r2SCAN+rVV10 gives Ag12CuZn2 (Immm, #71) (remark: doubtful: it includes the strain energy of another functional's geometry) an E_mix (ref. CuAg4 and ZnAg4, both Immm) of -2.621 meV per atom.